{"formula": "(0001)-oriented B1 Co12 Ir17 Mn3 surface", "sg": "P3m1, #156", "case": "slab: large", "xc": "learned potential, on a structure that it relaxed and DFT didn't", "MLIP adsorption energy of H2O at the MLIP-relaxed geometry, without DFT relaxation [eV]": -0.61, "MLIP adsorption energy of NH3 at the MLIP-relaxed geometry, without DFT relaxation [eV]": -1.08, "adsorption energy of H2O relative to that of NH3 from a machine-learned interatomic potential (geometry optimized with the potential, not with DFT) [eV]": 0.47}